Calculated properties

[rigid-ion Morse (force field)] SnGe2SiO8 [Pmmm]: Hill-averaged shear modulus GH = 134.8 GPa, polycrystalline Young's modulus (Hill) = 346.5 GPa, highest Γ-point phonon frequency of the simulation cell = 988.9 cm-1, VRH Poisson's ratio = 0.285, longitudinal acoustic velocity (polycrystalline average) = 8.687 km s⁻¹, transverse sound velocity vt of the polycrystalline aggregate = 4.764 km s⁻¹